First-principles data

formula, system, theory, remark, "molecular layer thickness, taken as the vertical distance from the uncoated surface's top atom to the layer's top atom, H not counted [angstrom]"
bare Cu2O(111), "ordered monolayer of the carboxylic acid C7H5F9O2 (R-COOH → RCOO* + H*, R = 1H,1H,2H,2H-perfluorohexyl, H* on a surface anion), 1.61 molecules per nm², 1 per cell", rev-vdW-DF2, this kind of calculation missed its lab check; a non-stoichiometric surface may be more stable; includes a rearrangement of the surface, 4.8